Calculated properties

At the ωB97M-V/SMD//B3LYP-D4 level, the reaction of HF with Zr(OH)3–OZr(OH)3 (model compound for ZrO2) that cleaves the Zr–O linkage in aqueous solution (microsolvated by 4 extra waters, 1 mol/L etchant, metal binds the entering ligand first) (remark: this method missed its lab check; the metal has fewer neighbors than in many solids, so may react far more easily than its film; the metal may hold too few waters; ωB97M-V's barriers on metals are below measured ones; forms with a further bridge, which can be much lower, were left out) shows a Gibbs free energy barrier at 25 °C (largest rise from the reactants or any preceding minimum) of 55.9 kJ mol⁻¹ and a log10 of the pseudo-first-order Eyring rate constant per bond in s⁻¹ at 25 °C and 1 mol/L etchant of 3.0.

According to LAK on r2SCAN geometries, an O atom (bonded to 2 In and 2 Zn; 2.92 Å from the defect) at an O vacancy (charge 0; the missing O was bonded to 1 In and 2 Zn; nearest metals Zn at 1.7 Å, In at 1.8 Å, Zn at 2.4 Å, In at 3.5 Å and In at 3.5 Å) in amorphous In-Zn-O with In:Zn = 2:1 (remark: such values missed their lab check; a learned potential made the glass; includes a lasting rearrangement of the glass) has a ¹⁷O quadrupole coupling constant (C_Q) of 3.11 MHz.

According to HSE06 ΔSCF on r2SCAN+rVV10 geometries, a C atom (in C8H17FeN2; bonded to 3 H and C; C-C 1.50 Å) of the adsorbed product of the step O-H* + Fe(iPr-amd)2 → O-Fe(iPr-amd)* + HiPr-amd (iPr-amd = N,N'-diisopropylacetamidinato) on α-cristobalite SiO2(101) with 4.9 single silanols per nm² (coverage 0.61 per nm²) (remark: its lab check passed, but had no case like this; the product may have lower forms; less sure, as electrons probably drifted into a level that the hole pulls down) has a C 1s core ionization energy (relative to the vacuum level of the surface with no adsorbate, calibrated using one experimental peak) of 290.83 eV.

At the HSE06-D3(BJ)//r2SCAN+rVV10 level, the reaction Al* + F* + CH3COOH(g) → Al(CH3COO)* + HF(g) at a top Al atom (originally bonded to 6 F) on α-AlF3(01-12) at the hexacoordinated surface site (A = 1.92 nm² per surface cell) (remark: not checked against measurements) shows a reaction energy ΔE for taking up the ligand of -1.21 eV.

At the HSE06 on r2SCAN geometries level, a Zn atom (bonded to 5 O; 2.75 Å from the defect) at interstitial H (charge +1; as a hydroxyl; nearest metals Ga at 2.6 Å, Ga at 2.6 Å, In at 2.7 Å, Zn at 2.8 Å and Ga at 2.8 Å) in amorphous In-Ga-Zn oxide (In:Ga:Zn = 2:3:1) (remark: such values missed their lab check; a learned potential made the glass; includes a lasting rearrangement of the glass) shows a C_Q (e²qQ/h) of ⁶⁷Zn of -15.6 MHz.

At the optB88-vdW on rev-vdW-DF2 geometries level, an ordered monolayer of the phosphonic acid C8H19O3P (R-PO(OH)2 → RPO3H* + ½ H2, R = octyl) on pristine NiAl(110) (packing density 3.46 molecules/nm², 2 per supercell) (remark: this kind of calculation missed its lab check; such changes were mostly too negative; noisy by about 0.05 eV) shows a work function shift ΔΦ on coating of -1.65 eV.

According to LAK on r2SCAN geometries, an In atom (bonded to 6 O; 3.28 Å from the defect) at interstitial H (charge +1; as a hydroxyl; nearest metals In at 2.6 Å, In at 2.6 Å, In at 2.6 Å, In at 2.8 Å and In at 3.2 Å) in amorphous In-Ga-O with In:Ga = 3:1 (remark: such values missed their lab check, which had only other elements; a learned potential made the glass; includes a lasting rearrangement of the glass) has a C_Q(¹¹⁵In) of 214 MHz.

At the HSE06 level, the N_O defect in a-Ga-Zn-O (Ga/Zn = 5/1) (arithmetic mean of 6 sites, each with 3 Ga and 1 Zn adjacent to the defect anion, EF at the CB edge, μ set by ½N2 and ½O2) (remark: a learned potential made the glass; not checked against measurements, and a related check on crystals missed) shows a formation energy in charge state -1 of 3.13 eV.

According to RPBE//rev-vdW-DF2, the reaction RhF6* → RhF5* + F* on Si-terminated MnP-type RhSi(011) (axes b < a < c) precovered with 12.6 H per nm² (1.58 nm² cell) (remark: any barrier to entering the layer is left out) has an ETS relative to the gas-phase reactant of -4.05 eV.

At the HSE06 level, rhenium at the indium position in InP (energetically preferred configuration in each charge state) shows a charge-state transition level (+1/0) referenced to the VBM of 0.55 eV, a pressure coefficient of ε(+1/0) − EV of -19 meV/GPa and a shift per unit pressure of the (+1/0) trap depth measured from the conduction band edge, EC − ET of 108 meV/GPa.

At the r2SCAN on HSE06 geometries level, mercury at a substitutional site in cubic C (space group Fd-3m) (charge 0, spin 1, about C2v symmetry, nucleus: C with 4 C at 1.50 to 1.57 Å, 1.5 Å from the atom with the most spin, mean of 2 alike) (remark: in a test radical the isotropic part was over 25% off the all-electron value) shows a ¹³C isotropic hyperfine parameter a_iso of -7.25 MHz and an anisotropic ¹³C HFC A_aniso (A∥ = A_iso + 2A_aniso) of 0.78 MHz.

According to RPBE on rescaled r2SCAN geometries, O trapped at a vacancy of Ni in NiSi2 (space group Fm-3m) (O next to 2 Si, including the vacancy's formation, O taken from H2O with release of H2, removed Ni referred to the pure element) (remark: not checked against measurements) has a heat of solution without zero-point correction of 2.93 eV and an energy of solution corrected for zero-point vibrations using r2SCAN frequencies of 2.73 eV.

At the rev-vdW-DF2 on r2SCAN+rVV10 geometries level, the reaction Si-OH + H2S → Si-SH + H2O of one molecule with one Si-OH bond in amorphous Si36O75H6 cell representing SiO2 with one OH per six silicon atoms (on average for 3 bonds taken as representative) (remark: barely checked against measurements; the glass is a bond-switching model; probably about 0.2 eV too low, to judge by coupled cluster on molecules; at some sites a higher saddle may lie on the way) shows a TS energy (relative to the isolated molecule and bare glass) of 1.35 eV and an activation energy Ea from the lowest-energy pre-reaction state at the bond of 1.70 eV.

At the PBEsol level, iridium replacing molybdenum at the 71-degree mixed (1/2)⟨111⟩ dislocation in cubic Mo (space group Im-3m) (1/2⟨111⟩(110) slip system, dislocation line along ⟨111⟩, one defect every 8.1 Å along the dislocation) shows a shortest bond length of Ir at the dislocation core of 2.49 Å, a Löwdin atomic charge of Ir at the dislocation core of 0.25 e, a core-centre distance of the minimum-energy site of 1.3 Å and a ΔV/V (Voronoi) of its most favorable site in the clean core of -3.4 %.

According to DD-r2SCAN, interstitial F in CaF2 (space group Fm-3m) (net spin 1 μB at charge 0 and 0 μB at charge -1) (remark: such values missed their lab check) has a Franck–Condon relaxation energy in charge state 0 after a vertical transition from charge state -1 of 2.29 eV, a mean number of phonons emitted (Huang–Rhys factor) on relaxing in charge state 0 from the charge -1 geometry of 54, a ħΩ (charge 0, 0/-1 configuration coordinate) of 39 meV, a Franck–Condon relaxation energy in charge state -1 after a vertical transition from charge state 0 of 2.57 eV, a mean number of phonons emitted (Huang–Rhys factor) on relaxing in charge state -1 from the charge 0 geometry of 60 and a ħΩ (charge -1, 0/-1 configuration coordinate) of 40 meV.

At the HSE06 on r2SCAN geometries level, a Zn atom (bonded to 3 O; to 4 O without the defect; 2.82 Å from the defect) at an O vacancy with one H 3.8 Å away (charge -1; as H on metal; the missing O was bonded to 2 Ga and 1 Zn; the metals nearest to the vacant site are Zn at 1.7 Å, Ga at 1.8 Å, Zn at 2.1 Å, Zn at 2.4 Å and Zn at 2.8 Å) in amorphous Ga-Zn-O with Ga:Zn = 1:2 (remark: such values missed their lab check; a learned potential made the glass; metals trap two of the electrons, and in HSE06 such forms are almost never as stable as charge +1) shows a C_Q (e²qQ/h) of ⁶⁷Zn of 55.5 MHz.

According to HSE06 on r2SCAN geometries, an O atom (bonded to 2 Ga and 1 Zn; 3.00 Å from the defect) at an O vacancy holding one H (charge +1; as H on metal; the missing O was bonded to 2 Ga and 2 Zn; nearest metals Ga at 1.7 Å, Ga at 2.2 Å, Zn at 2.5 Å, Zn at 2.5 Å and Zn at 2.9 Å) in amorphous Ga-Zn oxide (Ga:Zn = 2:1) (remark: such values missed their lab check; a learned potential made the glass) has a ¹⁷O quadrupole coupling constant (C_Q) of 4.23 MHz.

At the r2SCAN with HSE06 band edges level, an interstitial ruthenium atom in cubic Zn3MgSe4 (space group P-43m) (atomically ordered alloy, growth limit most favourable to defect formation, ruthenium chemical potential of 0 eV measured from the element) (remark: a lower state may be missing; not checked against measurements) shows a defect formation energy ΔHD,q (q = +2, EF = EV) of 0.82 eV, a defect formation energy ΔHD,q (q = +1, EF = EV) of 1.90 eV, a defect formation energy ΔHD,q (q = 0, EF = EV) of 3.58 eV, a defect formation energy ΔHD,q (q = -1, EF = EV) of 6.56 eV, a defect formation energy ΔHD,q (q = -2, EF = EV) of 9.71 eV and a formation energy with the Fermi level at midgap of 3.22 eV.

At the r2SCAN+rVV10 level, the band of the symmetric N-H stretch of NH2 bonded to Hf (one mode per cell) at the reacting site before the step N-HfCl2(NH2)* + NH3 → N-HfCl(NH2)2* + HCl (earlier: HfCl4 binds at N-H and loses Cl as HCl, then NH3 replaces the grafted group's Cl with NH2, releasing HCl) on (0001) face of beta-Si3N4 carrying 6.0 NH2 sites and 6.0 NH sites per nm² (A_cell = 1.5 nm²) (remark: such values missed their lab check in r2SCAN+rVV10) shows a harmonic frequency of 3441 cm⁻¹, a Morse estimate of the anharmonic vibrational wave number of 3282 cm⁻¹ and a harmonic band position after H → D exchange of 2488 cm⁻¹.

At the r2SCAN+rVV10//rev-vdW-DF2 level, the reaction Ru(CH3NC(CH3)NCH2)(Me-amd)* → Ru(Me-amd)* + CH3NC(CH3)NCH2* on Al/Ru-terminated RuAl(110) (Me-amd: N,N'-dimethylacetamidinate) (remark: this method puts whole depositions too far uphill; the slab's lower magnetic state isn't used) shows a ΔE_rxn (species adsorbed separately) of 0.35 eV.

At the LAK with a full core hole on r2SCAN geometries level, a hydroxyl's O at interstitial H (charge +1) in amorphous mixed oxide of indium, gallium and zinc in the atomic proportions 1:1:2 (remark: such values missed their lab check; a learned potential made the glass; some sites include a lasting rearrangement of the glass) shows a mean O K-edge onset energy of the 3 sites coordinated by 1 In and 1 Ga (at a cross section of 0.25 Mb, 1 eV broadening, aligned to the experimental ZnO peak) of 533.28 eV, an onset energy E_onset of the O K absorption edge at 0.25 Mb (average of the 3 sites with a first coordination shell of 1 In, 1 Ga and 1 Zn, 1 eV broadening, calibrated against the measured ZnO peak) of 534.00 eV, a mean O K-edge onset energy of the 9 sites coordinated by 1 In and 2 Zn (at a cross section of 0.25 Mb, 1 eV broadening, aligned to the experimental ZnO peak) of 533.48 eV, an onset energy E_onset of the O K absorption edge at 0.25 Mb (average of the 3 sites with a first coordination shell of 3 Zn, 1 eV broadening, calibrated against the measured ZnO peak) of 533.30 eV, a centroid of the O K-edge X-ray absorption spectrum between 528 and 548 eV, broadened by 1 eV, aligned to the experimental peak of ZnO and averaged over 34 sites of 539.34 eV and a center of gravity of the O K-edge absorption spectrum between 528 and 548 eV (broadened by 1 eV, calibrated against the measured peak of ZnO, lowest of 34 sites) of 539.02 eV.

According to r2SCAN+rVV10//rev-vdW-DF2, the reaction Ni(EtCp)2* → Ni(EtCp)* + (EtCp)* on Ni/Si-terminated NiSi(111) precovered with 2.6 N(CH3)2 per nm² (lateral cell area: 1.54 nm²) (remark: the same calculation in rev-vdW-DF2 missed its lab check on clean surfaces' barriers; a lower path may have been missed; only an estimate, as no saddle converged) has a transition-state energy relative to the adsorbed reactant of 1.22 eV.

At the r2SCAN+rVV10 level, a substrate-free ZrO2 film with a thickness of 6 cation layers, cut parallel to the (001) plane of the polar Pca21 crystal (polar axis along c, 1×2 cell of 53 Å² with 2 Sc on Zr sites in the middle layers, 1 O vacancy, and 2 each of OH⁻ added on the positive face and H⁺ on the negative face) (remark: not checked against measurements; the doped film is only metastable; includes a lasting rearrangement of the host; includes a rearrangement of a face; sensitive to the arrangement of H; its sign can depend on which middle layer the dopants took) shows a change in the vacuum level difference across the slab relative to the undoped slab (positively polarised face minus negatively polarised face) of -1.37 eV.

According to r²SCAN, an In atom (bonded to 4 O and 1 H; to 4 O without the defect; 1.90 Å from the defect) at interstitial H (charge -1; as H on metal; nearest metals Zn at 1.7 Å, In at 1.9 Å, In at 2.8 Å, Zn at 2.8 Å and Zn at 2.9 Å) in amorphous In-Zn-O with In:Zn = 1:5 (remark: not checked against measurements; a learned potential made the glass; usually not the lowest form at this charge; without the cell's charged background, about 0.2 eV higher per unit of positive charge; with the core hole its sign may differ) has an initial-state In 1s core-level shift (CLS) from the mean In binding energy in the defect-free film of -0.02 eV and an initial-state In 1s core-level binding energy shift relative to the same atom in the defect-free structure of -0.35 eV.